[rev-vdW-DF2] atomic O adsorbed on clean Nb(110), coverage 0.81 per nm²: min. d(O–Nb), adsorbate O to surface Nb = 2.04 angstrom